First-principles data

1. Ag$_{3}$VSe$_{2}$S$_{2}$ in #35, (010) surface plane, terminated by a half layer of Ag, with S beneath, from the bulk band edges: hybrid DFT (HSE06) CBM depth below vacuum 5.18 eV
2. Zr$_{2}$Pt$_{2}$GaBi in #122, (001) surface plane, Zr$_{2}$GaBi-terminated, with 2 Pt beneath, from the bulk band edges: DFT (r2SCAN) CBM depth below vacuum 3.16 eV
3. PdP$_{2}$O$_{6}$ in #53, (010) surface plane, terminated by a half layer of Pd, with 2 O beneath, from the bulk band edges: hybrid DFT (HSE06) CBM depth below vacuum 4.38 eV
4. AgGaTeS in #24, (101) surface plane, Ag-terminated, with S beneath, from the bulk band edges: hybrid DFT (HSE06) CBM depth below vacuum 4.18 eV
5. MgZnSi2P4 in I-4, (101) surface, ending in half a plane of P over Mg, from the bulk band edges: DFT (r2SCAN) CBM depth below vacuum 3.36 eV
6. Zn4SeS3 in R3m, (11-20) surface, ending in Zn4SeS3 over Zn4SeS3, from the bulk band edges: DFT (r2SCAN) CBM depth below vacuum 3.79 eV
7. CaMn2P2 in I4/mmm, (103) surface, ending in Mn over P, from the bulk band edges: DFT (r2SCAN) CBM depth below vacuum 3.44 eV
8. ZnBeSe2 in Cm, (30-1) surface, ending in Se over Zn2Be2Se3, from the bulk band edges: DFT (r2SCAN) CBM depth below vacuum 2.93 eV
9. titanium trisulfide (TiS$_{3}$) in #11, (001) surface plane, terminated by 2 S, with Ti beneath, from the bulk band edges: hybrid DFT (HSE06) CBM depth below vacuum 4.74 eV
10. scheelite-type ScVO4 in I41/a, (112) surface, ending in O over 2 O, from the bulk band edges: DFT (r2SCAN) CBM depth below vacuum 5.14 eV
11. NaCu(SO$_{4}$)F in #15, (100) surface plane, O-terminated, with O and NaCuSF beneath, from the bulk band edges: DFT (r2SCAN) CBM depth below vacuum 5.64 eV
12. Ag$_{2}$Al$_{2}$Te$_{3}$Se in #5, (110) surface plane, Se-terminated, with Al beneath, from the bulk band edges: r2SCAN+rVV10 CBM depth below vacuum 3.92 eV
13. Na$_{3}$CoO$_{3}$ in #2, (100) surface plane, Na-terminated, with Na and 2 O beneath, from the bulk band edges: hybrid DFT (HSE06) CBM depth below vacuum 0.28 eV
14. BiCr$_{3}$(BO$_{3}$)$_{4}$ in #155, (11$\bar{2}$3) surface plane, terminated by 2 O, with a half layer of O, B (out of BO) and 2 Cr beneath, from the bulk band edges: r2SCAN+U CBM depth below vacuum 3.15 eV
15. SRO (SrRuO$_{3}$) in #8, (20$\bar{1}$) surface plane, Sr-terminated, with O beneath, from the bulk band edges: DFT (r2SCAN) CBM depth below vacuum 2.37 eV
16. iron(III) antimonate (FeSbO$_{4}$) in #65, (010) surface plane, O-terminated, with FeSbO$_{2}$ beneath, from the bulk band edges: hybrid DFT (HSE06) CBM depth below vacuum 5.58 eV
17. manganese tetrafluoride (MnF$_{4}$) in #88, (211) surface plane, F-terminated, with F and 3 F beneath, from the bulk band edges: hybrid DFT (HSE06) CBM depth below vacuum 7.34 eV
18. KZnAs in P63/mmc, (0001) surface, ending in half a plane of K over ZnAs, from the bulk band edges: r2SCAN+rVV10 (remark: The ionisation energy lies outside the usual range, so it may be wrong) CBM depth below vacuum 0.17 eV
19. Mg$_{5}$TeSe$_{4}$ in #119, (1110) surface plane, Mg$_{5}$TeSe$_{4}$-terminated, with Mg$_{5}$TeSe$_{4}$ beneath, from the bulk band edges: r2SCAN+rVV10 CBM depth below vacuum 3.37 eV
20. CaAlSiH in P3m1, (10-10) surface, ending in AlH over Si, from the bulk band edges: DFT (r2SCAN) CBM depth below vacuum 4.80 eV
21. antimony(III) sulfide (Sb$_{2}$S$_{3}$) in #12, (20$\bar{1}$) surface plane, SbS-terminated, with SbS and S beneath, from the bulk band edges: r2SCAN+rVV10 CBM depth below vacuum 3.73 eV
22. pyrite-type platinum diphosphide in #205, (110) surface plane, P-terminated, with Pt$_{2}$P$_{2}$ beneath, from the bulk band edges: DFT (r2SCAN) CBM depth below vacuum 4.18 eV
23. PdSe2O5 in C2/c, (310) surface, ending in Se (out of SeO2) over 2 O, O, 2 O (out of SeO2) and Pd2Se2, from the bulk band edges: r2SCAN+rVV10 CBM depth below vacuum 4.16 eV
24. LiCa$_{3}$OsO$_{6}$ in #167, (10$\bar{1}$1) surface plane, terminated by a half layer of LiCa, with O beneath, from the bulk band edges: hybrid DFT (HSE06) CBM depth below vacuum 2.14 eV
25. PbP$_{7}$ in #14, (100) surface plane, P-terminated, with P and Pb beneath, from the bulk band edges: hybrid DFT (HSE06) CBM depth below vacuum 4.26 eV
26. HfGe$_{2}$O$_{6}$ in #15, (110) surface plane, O-terminated, with O and Hf beneath, from the bulk band edges: hybrid DFT (HSE06) CBM depth below vacuum 2.48 eV
27. SnGeTe$_{2}$ in #62, (100) surface plane, terminated by a half layer of Te, with Ge, Sn, a half layer of Te, 2 Te, Sn, Ge, Ge, Sn, 2 Te and 2 Te beneath, from the bulk band edges: hybrid DFT (HSE06) CBM depth below vacuum 4.31 eV
28. InAlCl$_{4}$ in #62, (001) surface plane, terminated by 2 Cl, with In, Al and Cl beneath, from the bulk band edges: hybrid DFT (HSE06) CBM depth below vacuum 2.19 eV
29. CaGeN2 in I-42d, (110) surface, ending in N over CaGe, from the bulk band edges: hybrid DFT (HSE06) CBM depth below vacuum 0.94 eV
30. defect chalcopyrite zinc indium selenide, (100) surface plane, Se-terminated, with Se and ZnIn$_{2}$ beneath, from the bulk band edges: hybrid DFT (HSE06) CBM depth below vacuum 4.97 eV
31. stannite-type Cu$_{2}$ZnSiTe$_{4}$, (110) surface plane, terminated by a half layer of Cu$_{2}$Te$_{2}$, with ZnSiTe$_{2}$ beneath, from the bulk band edges: r2SCAN+rVV10 CBM depth below vacuum 4.42 eV
32. Nd$_{2}$HgO$_{4}$ in #12, (001) surface plane, O-terminated, with Hg beneath, from the bulk band edges: hybrid DFT (HSE06) (remark: 4f levels left out) CBM depth below vacuum 3.13 eV